Computed values

| Formula | Space group | Case | expt. | Method | Result |
|---|---|---|---|---|---|
| AgInSnTeSe3 | P1 | - | - | HSE06 | density 5.456 g/cm³; avg. NN distance r_NN 2.612 Å; length of lattice vector a 6.014 Å; lattice parameter b 6.142 Å; length of lattice vector c 7.120 Å; mean nearest-neighbour (NN) distance of tellurium for a coordination number of 3 2.784 Å |
| HgCdS2 | Cm | - | - | r2SCAN | density 6.091 g/cm³; avg. NN distance r_NN 2.549 Å; length of lattice vector a 13.85 Å; lattice parameter b 4.179 Å; length of lattice vector c 7.217 Å; β angle of the conventional unit cell 100.1 ° |
| Si2GeC | Cm | - | - | r2SCAN | density 3.677 g/cm³; avg. NN distance r_NN 2.028 Å; length of lattice vector a 12.07 Å; lattice parameter b 3.512 Å; length of lattice vector c 6.044 Å; β angle of the conventional unit cell 96.92 ° |
| Zn2Si2Sb3As | C2 | - | - | r2SCAN | density 5.033 g/cm³; avg. NN distance r_NN 2.487 Å; length of lattice vector a 13.05 Å; lattice parameter b 5.965 Å; length of lattice vector c 5.939 Å; β angle of the conventional unit cell 116.5 ° |
| Pd9Al2Sn | P-3m1 | - | - | r2SCAN | density 10.40 g/cm³; avg. NN distance r_NN 2.737 Å; length of lattice vector a 5.542 Å; length of lattice vector c 6.783 Å; mean nearest-neighbour (NN) distance of tin for a coordination number of 12 2.788 Å; mean nearest-neighbour (NN) distance of aluminum for a coordination number of 12 2.762 Å |
| SnVS4 | P2/m | - | - | rVV10 | density 3.948 g/cm³; avg. NN distance r_NN 2.443 Å; length of lattice vector a 5.562 Å; lattice parameter b 3.525 Å; length of lattice vector c 6.392 Å; β angle of the conventional unit cell 90.79 ° |
| Mg4RhNi | P4/mmm | - | - | r2SCAN | density 4.287 g/cm³; avg. NN distance r_NN 2.649 Å; length of lattice vector a 3.135 Å; length of lattice vector c 10.20 Å; ⟨d_NN⟩ (Ni site, 8-fold coordination) 2.645 Å |
| zinc blende boron nitride | - | -2.4% uniaxial strain parallel to [001] | unstrained BN (cubic (borazon), F-43m): density 3.45 g/cm³ (single crystal) | r2SCAN | density 3.547 g/cm³; avg. NN distance r_NN 1.557 Å; distance from boron to the closest atom in its first coordination shell 1.557 Å; longest B–X distance (X = first-shell neighbor) 1.557 Å; mean transverse strain ε_trans 0.463 % |
| Mn5SbAs4 | Immm | - | - | r2SCAN | density 6.157 g/cm³; avg. NN distance r_NN 2.613 Å; length of lattice vector a 3.737 Å; lattice parameter b 5.329 Å; length of lattice vector c 18.86 Å; ⟨d_NN⟩ (Mn site, 6-fold coordination) 2.660 Å |
| LaAgAu2 | I4/mmm | - | - | r2SCAN | density 11.76 g/cm³; avg. NN distance r_NN 3.086 Å; length of lattice vector a 5.040 Å; length of lattice vector c 7.127 Å; ⟨d_NN⟩ (Ag site, 12-fold coordination) 3.245 Å |
| Ta2CSn | R-3m | - | - | r2SCAN | density 12.93 g/cm³; avg. NN distance r_NN 2.395 Å; length of lattice vector a 3.194 Å; length of lattice vector c 21.48 Å; ⟨d_NN⟩ (Ta site, 3-fold coordination) 2.180 Å |
| HgO2 | Pa-3 | - | - | r2SCAN | density 9.343 g/cm³; avg. NN distance r_NN 1.773 Å; length of lattice vector a 5.489 Å; ⟨d_NN⟩ (Hg site, 6-fold coordination) 2.398 Å |